InGa<sub>5</sub>N<sub>5</sub>As (space group Cm, no. 8), silicon-for-gallium substitution (SiGa) (site 2 of 5), 1/15 substitution by PET-OMat-S (machine-learned potential) => substitutional energy -0.34 eV